DFT results

Y2AuC [P63/mmc] was studied in r2SCAN meta-GGA, where its width of the energy range where the principal components of Re ε differ in sign equals 0.00 eV and its avg. Im ε_inter for λ from 800 to 2500 nm equals 15.
Within r2SCAN meta-GGA, Sr2AgSn6 [Amm2] is found to have a width of the energy range where the principal components of Re ε differ in sign of 0.13 eV and an avg. Im ε_inter for λ from 800 to 2500 nm of 34.
Within r2SCAN+rVV10, Mg2In5Bi4 [P2/m, No. 10] is found to have a width of the energy range where the principal components of Re ε differ in sign of 0.00 eV and an avg. Im ε_inter for λ from 800 to 2500 nm of 75.
MgPt5Ga [P4/mmm, No. 123] was studied in r2SCAN meta-GGA, where its width of the energy range where the principal components of Re ε differ in sign equals 0.00 eV and its avg. Im ε_inter for λ from 800 to 2500 nm equals 41.
Nb6VAl [Cmmm, No. 65] was studied in r2SCAN meta-GGA, where its width of the energy range where the principal components of Re ε differ in sign equals 0.00 eV and its avg. Im ε_inter for λ from 800 to 2500 nm equals 63.
Within r2SCAN meta-GGA, Y2Ni4CuP3 [P-4m2] is found to have a width of the energy range where the principal components of Re ε differ in sign of 0.00 eV and an avg. Im ε_inter for λ from 800 to 2500 nm of 32.
BaPd6Ga12 [R-3m, No. 166] was studied in r2SCAN meta-GGA, where its width of the energy range where the principal components of Re ε differ in sign equals 0.00 eV and its avg. Im ε_inter for λ from 800 to 2500 nm equals 54.
BiSn5Te4 [I4/mmm, No. 139] was studied in r2SCAN+rVV10, where its width of the energy range where the principal components of Re ε differ in sign equals 0.00 eV and its avg. Im ε_inter for λ from 800 to 2500 nm equals 60.
Within r2SCAN+rVV10, La6GeSb2Se3 [C2/m, No. 12] is found to have a width of the energy range where the principal components of Re ε differ in sign of 0.00 eV and an avg. Im ε_inter for λ from 800 to 2500 nm of 2.9.
Y3Pt2Ga7 [Cmmm, No. 65] was studied in r2SCAN meta-GGA, where its width of the energy range where the principal components of Re ε differ in sign equals 0.00 eV and its avg. Im ε_inter for λ from 800 to 2500 nm equals 37.
Within r2SCAN meta-GGA, La2IrGa2 [C2/m, No. 12] is found to have a width of the energy range where the principal components of Re ε differ in sign of 0.00 eV and an avg. Im ε_inter for λ from 800 to 2500 nm of 37.
La4Pd10In21 [C2/m, No. 12] was studied in r2SCAN meta-GGA, where its width of the energy range where the principal components of Re ε differ in sign equals 0.00 eV and its avg. Im ε_inter for λ from 800 to 2500 nm equals 44.